| compound | symmetry | case | theory | remark | result |
|---|---|---|---|---|---|
| tantalum nitride TaN | P-6m2 | cleavage along the (01-12) plane, structure type: WC, bulk layer spacing at the cut: 0.42 Å, terminations of the two faces: N/Ta | r2SCAN | r2SCAN probably overstates the clean faces' magnetism | rigid-body separation energy E_sep at a crack opening of 1.05 Å 5.936 J/m2; rigid-body separation energy E_sep at a crack opening of 1.4 Å 7.179 J/m2; rigid-body separation energy E_sep at a crack opening of 1.9 Å 7.980 J/m2; rigid-body separation energy E_sep at a crack opening of 2.6 Å 8.474 J/m2; rigid-body separation energy E_sep at a crack opening of 3.6 Å 8.708 J/m2; ideal work of separation (rigid, fully separated) 8.807 J/m2 |
| hafnium zirconium oxide HfZrO₄ | Pc | N–Sc complex (N(O)–Sc(Hf)), polar orthorhombic phase, Hf and Zr in alternate (001) planes, charge +1, at a 3-fold site of O, C1 symmetry, local vibrational mode: the only one, mainly a stretch of O-N | RPBE at r2SCAN's lattice | its lab check passed, but had no case like this | harmonic frequency 943 cm-1 |
| low-density amorphous InGaZnO₄ (5.24 g/cm³) | - | O atom (bonded to 1 In and 2 Ga; 3.73 Å from the defect) at an O vacancy with one H 3.7 Å away (charge -1; as H on metal; the missing O was bonded to 1 In and 2 Zn; the metals nearest to the vacant site are In at 1.7 Å, Zn at 1.8 Å, Zn at 1.9 Å, Zn at 2.5 Å and Zn at 3.2 Å) | r2SCAN | such values missed their lab check; a learned potential made the glass; metals trap two of the electrons, and in HSE06 such forms are almost never as stable as charge +1 | NQCC C_Q for ¹⁷O -5.09 MHz; EFG tensor asymmetry 0.29 |
| wurtzite GaN | P6₃mc | interstitial Rh (Rhᵢ), charge +2, spin 1/2, about Cs symmetry, nucleus: Ga with 4 N at 1.82 to 2.11 Å and 1 Rh at 2.30 Å, 2.3 Å from the atom with the most spin, mean of 2 alike | PBEsol on HSE06 geometries | the isotropic part lacks core polarization | ⁶⁹Ga isotropic hyperfine coupling -27.2 MHz; Ga-69 dipolar hyperfine constant A_dip (A∥ = A_iso + 2A_dip) 2.13 MHz |
| initially bare W(110) after adding 14.2 O per nm² | - | one impact of a neutral 25 eV Ar atom, normal impact, aimed 0.1 Å from the top W atom, perpendicular distances of the path 1.59 Å to O 1.2 Å above the top and 1.61 Å to O 1.2 Å above the top, slab temperature 0 K, depth zero at the host's highest atom, positive into the slab, negative above | r2SCAN molecular dynamics | one trajectory, not a mean | shortest projectile–atom distance in the 44.3 fs snapshot 2.49 Å; shortest projectile–atom distance in the 54.9 fs snapshot 2.69 Å; shortest projectile–atom distance in the 65.2 fs snapshot 2.97 Å; shortest projectile–atom distance in the 75.4 fs snapshot 3.49 Å |
| fluorinated wurtzite ZnO(10-10) with 11.9 F per nm² | - | Cl atom (in ClH2Si; bonded to Si) of reacted SiH2Cl2 (split into ClFH2Si (with F from the slab, with no bond to the surface) and Cl (on Zn)), at a coverage of 0.75/nm² | HSE06 ΔSCF on r2SCAN+rVV10 geometries | not checked against measurements; the surface is metastable, as it has a lower form; other products may be lower | Cl 2p3/2 core-electron binding energy shift (ΔCEBE) relative to Cl bound to Si in an isolated SiH₂Cl₂ molecule -0.14 eV |
| SiMe4 adsorbed on bare Pt(111) | - | molecular adsorption, coverage 0.94 nm⁻² | rev-vdW-DF2 | the same calculation in r2SCAN+rVV10 missed its lab check | adsorption energy, negative when adsorption is favourable -0.53 eV |
| H interstitial in amorphous In-Ga-Zn-O (In:Ga:Zn = 10:1:1) | - | 177-atom supercell, sample 2 | r2SCAN + transition-state theory | a learned potential made the glass; the activation energy is too high, to judge by measurements | Ea from an Arrhenius fit of the defect diffusivity over 100–400 °C, charge state +1 1.23 eV; log D0 (base 10, D0 in cm²/s) from the Arrhenius relation D = D0 exp(-Ea/kT), q = +1, 100 to 400 °C -1.6 |
| monoclinic HfO₂ | P2₁/c | Mg–vacancy complex (Mg(Hf)–V(O)), O site type: 3 × Hf at mean 2.08 Å, spin polarization 0 μB at q = +2 and 1 μB at q = +1 | HSE06 | one charge is never the lowest (negative U); the host also self-traps holes; such energies were too low in their lab check | vertical excitation energy from the VBM to the defect level, initial charge state +2 5.21 eV |
| cubic diamond (C) | - | Mg–N complex (Mg(C)–N(C)), charge +1, spin 1, about C3v symmetry, nucleus: C with 3 C at 1.48 to 1.49 Å and 1 Mg at 1.87 Å, with the most spin, mean of 3 alike | r2SCAN on HSE06 geometries | - | spin-up minus spin-down electron count in the atom's Voronoi cell 0.385 electrons |
| amorphous In-Ga-Zn oxide (In:Ga:Zn = 1:4:1) | - | Ga atom (bonded to 4 O at 1.82 to 1.90 Å), defect-free, quenched sample 8 | r2SCAN with semicore states | such values missed their lab check; a learned potential made the glass | C_Q (e²qQ/h) of ⁷¹Ga -18.0 MHz |
| extra oxygen atom in an interstitial position near the boundary between HfO₂ (amorphous) and MoS₂ (monolayer) | - | 0.4 Å into the monolayer MoS2 from interface 1, bonded to 3 Hf at charge +1, bonded to 3 Hf at charge -2 | HSE06+D3(BJ) | one site in one model; its depth differs with its charge | total spin magnetisation in charge state -1 1 μB; length of the shortest bond formed by the O atom, with Hf, charge state -1 2.152 Å; Q(O) from IAO analysis, charge state -1 -0.56 e; Hirshfeld spin population of the most spin-polarized atom, O, charge state -1 0.56 μB |
| m-O₂Zr | - | substitutional Ni impurity at the Zr site (Ni(Zr)), charge +2, spin 1, about C1 symmetry, nucleus: Ni with 6 O at 1.84 to 2.00 Å, part of the defect, 1.92 Å from the atom with the most spin | DD-PBE0 on HSE06 geometries | a lower, rearranged state exists | spin-up minus spin-down electron count in the atom's Voronoi cell -0.033 electrons |
| the reaction HCOOH* → CHOH* + O* on Ru(0001) precovered with 1.9 chd per nm² | - | 1.59 nm² cell, chd: 1,3-cyclohexadiene | r2SCAN+rVV10//rev-vdW-DF2 | the same calculation in rev-vdW-DF2 missed its lab check on clean surfaces' barriers; an adsorbed state may be short-lived | reverse activation energy relative to the separately adsorbed products 1.50 eV |
| Mo | Im-3m | Cl-F complex (substitutional Cl and off-center substitutional F on two Mo sites), 108 atoms in the defect-free supercell | r2SCAN | not checked against measurements; may include binding to the vacancy beside F; the two sharing one site, which wasn't tried, may be lower; the interaction reaches far, so further shells and periodic images may matter; only an order of magnitude, with no vibrational entropy | log10 of the equilibrium association constant K = [XY]/([X][Y]) in dilute solution at 100 °C (pair and free-solute concentrations per host atom) 24.5; log10 of the equilibrium association constant K = [XY]/([X][Y]) in dilute solution at 400 °C (pair and free-solute concentrations per host atom) 13.5 |
| amorphous Ga-Zn oxide (Ga:Zn = 1:1) | - | O atom (bonded to 2 Ga and 1 Zn; 3.19 Å from the defect) at interstitial H (charge -1; as a hydroxyl; nearest metals Zn at 2.4 Å, Zn at 2.4 Å, Zn at 2.5 Å, Zn at 2.6 Å and Ga at 2.7 Å) | HSE06 on r2SCAN geometries | such values missed their lab check; a learned potential made the glass; metals trap two of the electrons; includes a lasting rearrangement of the glass | NQCC C_Q for ¹⁷O 6.52 MHz |
| ZrCp(NMe2)3 adsorbed on a free monolayer of WSe2 | - | coverage 0.66 per nm², intact | r2SCAN+rVV10 | not checked against measurements | adsorption energy, negative when adsorption is favourable -0.76 eV |
| gallium zinc oxide (amorphous, 2 Ga per 1 Zn) | - | O atom (bonded to 2 Ga and 2 Zn; 2.68 Å from the defect) at interstitial H (charge -1; as H on metal; nearest metals Ga at 1.7 Å, Zn at 1.8 Å, Ga at 2.2 Å, Zn at 3.0 Å and Ga at 3.1 Å) | r2SCAN | such values missed their lab check; a learned potential made the glass; usually not the lowest form at this charge | NQCC C_Q for ¹⁷O -1.94 MHz; EFG tensor asymmetry 0.86 |
| gaseous HtBu-amd | - | name: N,N'-di-tert-butylacetamidine | G0W0@ωB97X-D3(BJ)//ωB97X-D3(BJ) | - | binding energy of occupied level 1 counted down from the HOMO, degenerate levels counted once 8.1 eV; binding energy of occupied level 2 counted down from the HOMO, degenerate levels counted once 8.5 eV; binding energy of occupied level 3 counted down from the HOMO, degenerate levels counted once 10.9 eV; binding energy of occupied level 4 counted down from the HOMO, degenerate levels counted once 11.4 eV; binding energy of occupied level 5 counted down from the HOMO, degenerate levels counted once 11.8 eV; binding energy of occupied level 6 counted down from the HOMO, degenerate levels counted once 12.3 eV |
| TaN(001)/a-HfO₂/TaN(001) stack with 4.8 extra O atoms per nm² | - | O atom (bonded to 1 Al at 1.78 Å and 2 Hf at 2.03 to 2.15 Å; bonded to the added Al; 1.7 Å into the amorphous HfO2 from the electrode's outer plane) at Al on Ta's site (in the electrode's outer plane) in a stack | r2SCAN | one small model of the interface; the stack has a lower, rebuilt form | Bader partial charge q of oxygen (ground state) -1.48 e; electron gain Δn at the core-hole site (bands within ~1 eV of EF) 0.00 |
| hafnon (HfO₄Si) | - | substitutional Ir impurity at the Hf site (Ir(Hf)) | HSE06 | this charge state isn't settled | r_min(Ir–O), charge state q = +3 1.94 Å; Δr(Ir) from the lattice site, q = +3 0.21 Å; r_min(Ir–O), charge state q = +2 1.94 Å; Δr(Ir) from the lattice site, q = +2 0.24 Å; r_min(Ir–O), charge state q = +1 1.99 Å; Δr(Ir) from the lattice site, q = +1 0.24 Å |
| amorphous Ga-Zn oxide (Ga:Zn = 1:5) | - | Zn atom (bonded to 3 O; to 5 O without the defect; 3.62 Å from the defect) at an O vacancy holding two H (charge +2; as one H on metal and a hydroxyl; the missing O was bonded to 2 Ga and 1 Zn; nearest metals Ga at 1.7 Å, Zn at 2.0 Å, Ga at 2.9 Å, Zn at 3.0 Å and Ga at 3.3 Å) | HSE06 on r2SCAN geometries | such values missed their lab check; a learned potential made the glass; the sign means little, as η is near 1 | nuclear quadrupole coupling constant C_Q of ⁶⁷Zn -49.0 MHz |
| amorphous Si2N2O with 1.7 NH2, 3.4 OH and 3.4 NH per nm² | - | etch step (*NH)(*O)SiF2 + HCl(g) → (*NH)SiClF2 + *OH (HCl breaking the Si-O back bond; once the site has reacted with 1 HF), at the Si that starts bonded to F at 1.58, F at 1.60, O at 1.62 and N at 1.68 Å, whose 1.62 Å bond breaks, 1.18 nm² cell | RPBE//r2SCAN+rVV10 | not checked against measurements; one patch of a glass that a learned potential made; one site of one small amorphous model; the surface is metastable, as it has a lower form | ΔE_rxn (separated reactants → product, best site found) -0.29 eV |
| cubic SeZn | - | N–vacancy complex (N(Se)–V(Se)), charge -1, Cs symmetry, local vibrational mode: the highest of 4, mainly a stretch of Zn-N | r2SCAN | the structure may be metastable in r2SCAN | harmonic frequency 595 cm-1; harmonic mode frequency ω (64-site supercell, Brillouin zone sampled at one point) 596 cm-1; harmonic wavenumber after ¹⁴N → ¹⁵N isotopic substitution at the defect N atom 576 cm-1 |